Q: What does PBEsol ΔSCF on r²SCAN+rVV10 geometries give for a surface W atom (bonded to 10 W, and to O of the adsorbate; 0.1 Å above the adsorbate-free surface's top heavy atom; one of 3 alike) beside intact adsorbed acetic acid on bare W(110) (coverage 0.88 per nm²) (remark: its lab check passed, but had no case like this; at best metastable, as a reacted form is lower)?
A: The W 4f7/2 XPS peak position on a Fermi-referenced binding-energy scale calibrated with one measured line is 31.40 eV and the W 4f7/2 binding energy shift relative to the substrate peak is 0.01 eV.